r²SCAN+rVV10 predicts that the etch step (*Si)2SiF2 + HCl(g) → (*Si)SiClF2 + *SiH (HCl breaking the Si-Si back bond; once the site has reacted with 1 HF) on Si(111) covered by 1 ML H (one per top Si atom) (1.15 nm² supercell) (remark: this method missed its lab check on barriers) has an activation barrier (from the adsorbed state) of 1.39 eV, a transition-state energy (relative to the separated reactants) of 1.18 eV and a reverse barrier of 1.86 eV.
r²SCAN+rVV10 predicts that the reaction O-H* + Si(nPr)Cl3 → O-SiCl3* + C3H8 (first ligand exchange) on amorphous SiO2 with 4.1×10¹⁴ OH/cm² (1.45 nm² supercell) (remark: this method missed its lab check on barriers; one patch of a glass that a learned potential made) has an activation barrier (from the adsorbed state) of 2.07 eV, a transition-state energy (relative to the separated reactants) of 1.27 eV, a reverse barrier (from the adsorbed products) of 3.01 eV and an overall barrier (largest rise from any state to a later one, desorption included) of 2.07 eV.